Crystal & Symmetry & Case & Theory & Result \\
\hline
Ag2As2S3Te3 & Cm & +1% biaxial strain in the (001) plane & LAK & electronic DOS in a window of about ±0.2 eV centered on the Fermi energy 0.334 states/eV per atom \\
RuCoZnSi & F-43m & at 6 GPa & r2SCAN meta-GGA & DOS at E$_F$ 0.902 states/eV per atom; average Fermi velocity 4.093 10⁵ m/s; DOS spin polarization near E$_F$ -48.60 %; maximum site-projected spin moment 1.577 Bohr magnetons \\